Calculated properties

compound & space group & case & observed & method & remark & result \\
\hline
RaBeSe2 & C2/m & (20-1) surface & - & r²SCAN+rVV10 & - & surface energy γ 0.38 J m-2 \\
Na3Al3(PO4)4 & P21/c & - & - & r2SCAN meta-GGA & - & ρ 2.86 g/cm3; decomposition energy (negative if stable) 12 meV atom⁻¹; atomisation energy per atom 5.54 eV atom⁻¹ \\
Rh3Nb & #139 & - & - & DFT (PBE) & - & ρ 11.23 g/cm3; atomisation energy per atom 6.47 eV atom⁻¹; density of states at the Fermi level 1.10 per eV per atom \\
spinel tin nitride & #227 & - & - & r²SCAN+rVV10 & - & average volume per atom 13.1 Å³/atom \\
cubic perovskite CaTlF3 & - & - & - & r2SCAN meta-GGA & - & formation enthalpy -3.26 eV atom⁻¹ \\
cation-initiated MgZn2CdSe4 on InAs under −0.5% strain & - & - & - & DFT (PBEsol) & - & strain magnitude in the barrier 4.04 % \\
RbNa3Th2P4 & P-3m1 & - & - & r²SCAN+rVV10 & - & formation enthalpy -0.95 eV atom⁻¹ \\
BaLa2Au3Ge3 & P-6m2 & - & - & DFT (PBE) & - & magnetic moment per atom 0.00 μB per atom \\
alpha-PbO2 & Pbcn & - & PbO2 (β, P42/mnm): optical gap = 1.7 eV & HSE06 hybrid DFT & - & theoretical band gap 0.28 eV \\
γ-sodium aluminate & - & ion: Na, by: vacancy, directions: 3 & - & r²SCAN (on a learned potential's structures, which DFT didn't relax again where its forces were small, with any size correction from that potential's own relaxations) & - & 3D Na vacancy migration barrier 0.34 eV \\
ordered Hf0.5Zr0.5TeO4 & #4 & - & - & r²SCAN+D4 & - & average volume per atom 12.6 Å³/atom \\
ZrAsS & P4/nmm & (111) surface & - & r²SCAN+rVV10 & - & surface energy γ 0.68 J m-2 \\
PdCeP(10-12) & #194 & - & - & r²SCAN+rVV10 & - & WF 3.06 eV \\
MgAg2F4 & #139 & gap: HSE06, wavelength: 589, thickness: 500 & - & HSE06 (with PBE's spin-orbit coupling added) & - & theoretical band gap indirectness with SOC (E_dir − E_g) 0.27 eV \\
Cu2La2SrO6 & #139 & - & - & r2SCAN meta-GGA & - & average volume per atom 13.3 Å³/atom \\
ZrPtGe & F-43m & (111) surface & - & r²SCAN+rVV10 & - & ionization energy (IE) calculated with a semilocal XC functional 4.46 eV; E_vac − E_CBM (semilocal DFT) 3.10 eV \\
RhCaF5 & #15 & - & - & r²SCAN, with faces that PET-OMat relaxed and DFT didn't & - & nanoparticle formation energy at a size of 5 nm, from slabs relaxed only with a machine-learned interatomic potential -2.756 eV atom⁻¹ \\
V2LaK3O8 & #12 & - & - & HSE06 hybrid DFT & - & theoretical direct band gap 5.07 eV \\
Zn3AcP3 & #62 & - & - & r²SCAN+rVV10 & - & magnetic moment per atom 0.00 μB per atom \\
Ba4Bi3 & I-43d & (100) surface & - & DFT (PBE) & - & surface energy γ 0.35 J m-2 \\
ScRuP & P-62m & (11-21) surface & - & RPBE & - & dissociative adsorption barrier of gas-phase N2 (RPBE) 1.26 eV; activation barrier E_a for N2(ads) dissociation calculated with the RPBE functional 1.53 eV; N2 dissociation TS energy (RPBE) 1.26 eV; RPBE E_ads(N2, molecular) -0.28 eV; RPBE dissociative adsorption energy of N2 (adjacent fragments) 0.72 eV \\
LuTeBr & Pmmn & - & - & r²SCAN+D4 & - & magnetic moment per atom 0.00 μB per atom \\
HF with O=C(O)C(F)Cl as an additive (temperature 245 °C, pressure 20000 Pa) & - & - & - & B3LYP-D3(BJ) & the pressure is the additive's, beside 1,000 Pa of HF & nitride-surface TS energy for the helper-assisted pathway -0.42 eV; TS energy of the additive-assisted pathway on oxide 0.21 eV \\
ZnCs2O2 & #139 & - & - & r²SCAN+rVV10 & - & hole self-trapping energy 0.25 eV; position of the hole polaron level relative to the valence band edge 0.83 eV \\